Y2ScInN4 (space group R3m), +0.5% biaxial strain in the (11-20) plane / PBE / relative change in the (11-20) interplanar spacing -0.281 %
Li2TaNbO6 (space group R3), -2.25% biaxial strain in the (11-20) plane / PBEsol / relative change in the (11-20) interplanar spacing 1.403 %
ordered Si0.5Ge0.5 (space group P6_3mc), -4.5% equibiaxial strain in (11-20) / PBEsol / relative change in the (11-20) interplanar spacing 3.515 %
Cr2Te3 (space group R-3), +0.5% biaxial strain in the (11-20) plane / PBEsol / relative change in the (11-20) interplanar spacing -0.354 %
hcp copper, +2% equibiaxial strain in (11-20) / PBEsol (remark: doubtful) / relative change in the (11-20) interplanar spacing -1.401 %
Al4HfZrC5 (space group R3m), -2% equibiaxial strain in (11-20) / PBE / relative change in the (11-20) interplanar spacing 1.106 %
LiNiO6Cl (space group P312), +2% equibiaxial strain in (11-20) / PBE / relative change in the (11-20) interplanar spacing -0.741 %
MnFe2Al (space group R-3m), -1% equibiaxial strain in (11-20) / LDA / relative change in the (11-20) interplanar spacing 0.607 %
Cs4RhCuC4 (space group P-3m1), +4.5% equibiaxial strain in (11-20) / PBEsol / relative change in the (11-20) interplanar spacing -3.188 %
ordered Mg0.5Zn0.5O (space group P3m1), +2% equibiaxial strain in (11-20) / PBEsol / relative change in the (11-20) interplanar spacing -1.976 %
rosiaite-type lead metaantimonate, +1.5% equibiaxial strain in (11-20) / PBE / relative change in the (11-20) interplanar spacing -1.096 %
HfMoN2 (space group P-3m1), -1.6% equibiaxial strain in (11-20) / r2SCAN / relative change in the (11-20) interplanar spacing 1.269 %
21R-silicon carbide, +0.5% equibiaxial strain in (11-20) / LDA / relative change in the (11-20) interplanar spacing -0.169 %
ordered Hg0.5Zn0.5Te (space group R3m), +2.4% equibiaxial strain in (11-20) / PBE / relative change in the (11-20) interplanar spacing -1.757 %
Na2Hf3Cl8 (space group R3m), +4.5% equibiaxial strain in (11-20) / r2SCAN / relative change in the (11-20) interplanar spacing -2.198 %
dihafnium sulfide (space group P6_3/mmc), -0.75% equibiaxial strain in (11-20) / PBE / relative change in the (11-20) interplanar spacing 0.695 %
EuGe2-type calcium disilicide, -2.25% equibiaxial strain in (11-20) / PBEsol / relative change in the (11-20) interplanar spacing 1.721 %
W3Mn3Pt2 (space group P-6m2), -3% equibiaxial strain in (11-20) / PBEsol / relative change in the (11-20) interplanar spacing 3.525 %
ZnHfO3 (space group R3c), -1% biaxial strain in the (11-20) plane / PBE / relative change in the (11-20) interplanar spacing 0.818 %
hexagonal Mg2Ni (space group P6222), +0.5% biaxial strain in the (11-20) plane / PBEsol / relative change in the (11-20) interplanar spacing -0.323 %
ordered Mg0.75Zn0.25O (space group P3m1), -3% equibiaxial strain in (11-20) / PBEsol / relative change in the (11-20) interplanar spacing 3.550 %
Re3N (space group P-6m2), +2% equibiaxial strain in (11-20) / PBEsol / relative change in the (11-20) interplanar spacing -1.399 %
MgZn2Te3 (space group P3m1), -0.8% equibiaxial strain in (11-20) / r2SCAN / relative change in the (11-20) interplanar spacing 0.673 %
YLu2ScO6 (space group R3), +1% biaxial strain in the (11-20) plane / r2SCAN / relative change in the (11-20) interplanar spacing -0.618 %
TiNbW2Co8 (space group P3m1), +2.25% biaxial strain in the (11-20) plane / PBEsol / relative change in the (11-20) interplanar spacing -1.593 %
CdSnO3 (space group R32), +3% biaxial strain in the (11-20) plane / PBE / relative change in the (11-20) interplanar spacing -3.017 %
Nb4V2C3N3 (space group P3m1), +1% equibiaxial strain in (11-20) / PBEsol / relative change in the (11-20) interplanar spacing -0.834 %
ZrMo3C2N2 (space group P-3m1), +3% equibiaxial strain in (11-20) / r2SCAN / relative change in the (11-20) interplanar spacing -2.061 %
HfZr3Mo2N6 (space group P-3m1), -0.5% equibiaxial strain in (11-20) / PBEsol / relative change in the (11-20) interplanar spacing 0.398 %
Pb2HfZrO6 (space group R3m), +1.2% equibiaxial strain in (11-20) / PBE / relative change in the (11-20) interplanar spacing -0.878 %
Sn3SiGe4 (space group P3m1), -3.6% biaxial strain in the (11-20) plane / PBEsol / relative change in the (11-20) interplanar spacing 2.965 %
calcite-type ScBO3 (space group R-3c), -2% biaxial strain in the (11-20) plane / PBE / relative change in the (11-20) interplanar spacing 1.426 %